DFT results

At the r2SCAN+rVV10 level, K5AuO2Se [P4/mmm, tetragonal] shows a band gap pressure coefficient of -27.0 meV/GPa, a calculated dE_g/d ln V of 0.76 eV, a calculated hydrostatic deformation potential of the lowest direct gap (dE/d ln V) of 0.59 eV and a bulk modulus of 28.2 GPa.